DFT results

CsZnSb [P63/mmc, No. 194]
functional: DFT (PBEsol)
hole eff. mass (directional harmonic avg.): 0.083 m₀
Hill shear modulus: 18.34 GPa
Young's modulus (Voigt–Reuss–Hill average): 45.04 GPa
elastic stiffness coefficient c11: 72.27 GPa
elastic stiffness coefficient c12: 23.38 GPa

Cd2MgS2Te [Imm2]
functional: vdW-DF2
atomic volume: 30.1 A^3/atom

ScGaAl2N4 [P3m1, No. 156], -0.5% uniaxial strain parallel to [0001]
functional: r2SCAN meta-GGA
remark: without LO-TO splitting
top zone-centre optical mode: 788 cm-1

ZrZnGe2 [P4/nmm, No. 129]
functional: SevenNet-l3i5 (machine-learned potential)
formation energy per atom: -0.46 eV per atom

Ni4Al3Ge [Im-3m, No. 229]
functional: HSE06 hybrid DFT
bulk modulus: 176 GPa

ZnIn3PTe3Se [P1, No. 1]
functional: DFT (PBEsol)
highest zone-center phonon frequency of the computed cell: 319.6 cm-1
E_mix (ref. ZnIn3PTe4 and ZnIn3PSe4, both P1): 3.957 meV atom⁻¹

Be2SSe [P-4m2, No. 115], +1.6% uniaxial strain parallel to [110]
functional: r2SCAN meta-GGA
average lateral strain: -0.436 %

La2PdCu [P4/mmm, No. 123]
functional: MACE-MPA-0 (machine-learned potential)
bulk modulus: 53 GPa

CaCo2SiSn [I4mm, No. 107]
functional: HISS
lowest optical phonon frequency at Γ (imaginary shown as negative): 168.2 cm-1

InGaSb2 [P-4m2, No. 115], m/n superlattice, m = 3, n = 3
functional: PBE0
remark: doubtful: differences from other cells or methods may come from unequal k-meshes, smearings or other settings
calculated bandgap: 0.95 eV
measured: Ga0.5In0.5Sb (alloy, F-43m): band gap = 0.43 eV

TiSnSe2Te2 [C2/m, No. 12]
functional: DFT (PBEsol)
lowest optical phonon frequency at Γ (imaginary shown as negative): 45.40 cm-1

InGeCrF6 [P3]
functional: r2SCAN+rVV10
remark: doubtful
m_e*: 1.50 m₀

LiBaZnF6 [P312, No. 149]
functional: vdW-DF-cx
remark: doubtful: a missing or small moment may come from starting with too little spin, or none
near-Fermi-level density of states (DOS, window half-width ≈ 0.2 eV): 1.025 states/eV per atom

YSAt [P21/m], on the lattice of BiSAt
functional: r2SCAN meta-GGA
remark: without LO-TO splitting
top zone-centre optical mode: 278 cm-1

HfTi2N2 [Immm, No. 71], 10 GPa
functional: r2SCAN meta-GGA
lowest optical phonon frequency at Γ (imaginary shown as negative): 159.6 cm-1

Pb3S2Se [Cmcm, No. 63]
functional: r2SCAN meta-GGA
a: 6.058 Å
unit-cell parameter b: 18.09 Å
cell length c: 6.057 Å
crystal density: 7.653 g/cc
mean nearest-neighbor separation: 2.973 Å

GaInAl2O6 [P-3m1], on the lattice of ScInAl2O6
functional: DFT-LDA
calculated bandgap: 2.30 eV

PdPt2Sb2 [R-3m, No. 166]
functional: AM05
formation energy per atom: -0.29 eV per atom

NaLiClBr [Pmm2, No. 25]
functional: DFT (PBEsol)
atomic volume: 26.7 A^3/atom

In5PAs2Sb2 [C2/m]
functional: r2SCAN meta-GGA
a: 13.71 Å
unit-cell parameter b: 4.054 Å
cell length c: 10.34 Å
crystal density: 6.719 g/cc
mean nearest-neighbor separation: 2.821 Å
cell angle beta (conventional cell): 120.9 deg

In6Te3Se2S [P1, No. 1]
functional: HSE06+D3(BJ)
remark: doubtful: it relaxed to a cell whose proportions differ from the given one's by over 8%
atomic volume: 27.2 A^3/atom

W2AlC [P63/mmc, No. 194], -2.25% biaxial (10-10) strain at constant perpendicular cell length
functional: HSE12s
near-Fermi-level density of states (DOS, window half-width ≈ 0.2 eV): 0.411 states/eV per atom
strain energy: 25.18 meV atom⁻¹
⟨σ_∥⟩ (tension positive): -14.70 GPa

Mg2LaCuP3 [P63/mmc, No. 194]
functional: r2SCAN meta-GGA
formation energy per atom: -0.83 eV per atom

ScZrZn2 [Fm-3m, No. 225]
functional: DFT (PBEsol)
elastic stiffness coefficient c44: 76.10 GPa
unscreened plasma energy averaged over polarisation directions: 3.337 eV
mean ρ_0 × λ over crystal directions: 13.00 10⁻¹⁶ Ω m²
Hill-averaged Poisson ratio: 0.300
speed of sound (longitudinal, polycrystalline): 5.092 km/s
transverse sound velocity v_t of the polycrystalline aggregate: 2.720 km/s

IrPtCuGa [F-43m, No. 216]
functional: r2SCAN meta-GGA
crystal density: 15.92 g/cc
mean nearest-neighbor separation: 2.603 Å
a: 6.011 Å
average of the 8 shortest interatomic distances from the Pt site: 2.603 Å

Al4P3Sb [Amm2, No. 38]
functional: r2SCAN meta-GGA
crystal density: 2.966 g/cc
mean nearest-neighbor separation: 2.410 Å
a: 3.994 Å
unit-cell parameter b: 8.000 Å
cell length c: 11.30 Å
average of the 4 shortest interatomic distances from the Al site: 2.450 Å

SrCaAg2Zn2Si4 [C222, No. 21]
functional: r2SCAN meta-GGA
atomic volume: 19.0 A^3/atom

CdInBiTe [R3m, No. 160]
functional: r2SCAN meta-GGA
remark: doubtful: two programs disagree under PBEsol
direction-averaged lattice contribution to the thermal conductivity at room temperature: 4.889 W/m-K
300 K lattice thermal conductivity (LTC) transverse to the c axis: 4.949 W/m-K
isotropic average of the lattice thermal conductivity tensor at room temperature in the absence of isotopic disorder: 4.929 W/m-K

LiAgIn2SeS3 [P1, No. 1]
functional: DFT-LDA
remark: doubtful: it includes the strain energy of another functional's geometry
formation energy per atom: -0.70 eV per atom

TiPdNiSn [F-43m, No. 216]
functional: DFT-LDA
atomic volume: 14.7 A^3/atom

LiAgF2 [P63/mmc, No. 194]
functional: PET-MAD-S 1.6 (machine-learned potential)
formation energy per atom: -2.17 eV per atom

CaHOF [R3m, No. 160], (0001) in-plane biaxial strain of -0.8%
functional: r2SCAN meta-GGA
a: 3.548 Å
cell length c: 14.90 Å
crystal density: 2.333 g/cc
mean nearest-neighbor separation: 1.522 Å
d_min(H–first shell): 0.968 Å
first-shell H bond distance (max.): 0.968 Å